{"compound": "tungsten ruthenium vanadium carbide WRu2VC4", "space_group": "Pmm2", "method": "HSE", "remark": "doubtful: it includes the strain energy of another functional's geometry", "energy of formation [eV/atom]": 0.03}
{"compound": "Sn7C", "space_group": "P-43m", "method": "HSE", "computed band gap [eV]": 0.00}
{"compound": "intermetallic HfZrCo4", "space_group": "F-43m", "method": "r²SCAN", "density of states within about 0.2 eV of the Fermi level [states/eV per atom]": 1.266}
{"compound": "CoAl2", "space_group": "P-62m", "method": "GGA-PBEsol", "elastic constant C33 [GPa]": 220.7, "elastic constant C44 [GPa]": 71.55, "Poisson's ratio (Hill average)": 0.282, "longitudinal speed of sound in a polycrystal [km/s]": 7.156, "transverse speed of sound in a polycrystal [km/s]": 3.940, "elastic Debye temperature [K]": 559.3}